Calculated properties

We ran r2SCAN+rVV10 on an inhibitor layer of pyridine (bound by pyridine + H* → C5H6N*) on a-TiO2 with a surface OH coverage of 4.1 per nm² (1.46 nm² slab cell, inhibitor loading 0.7 molecules/nm²) (remark: one patch of a glass that a learned potential made) and found that its average Bader partial charge of the largest surface-bound fragment of a molecule is 0.88 e and its inhibitor-induced change in the dipole moment of the cell, relative to the uninhibited surface, positive if its positive end points away from the surface is 0.40 e Å.